Crystal  Symmetry  Functional  Remark  Effective mass of electrons [m_0]
Hf₃O₁₄SnY₄  R3̄m, No. 166  PBE  -  0.61
PtS₈SnZr₂  C2/m, No. 12  optB88-vdW  -  0.60
AlGaIn₂O₆  R3, No. 146  r2SCAN  -  0.25
BaO₆SnSrTi  Pmmm, No. 47  LAK  doubtful  1.80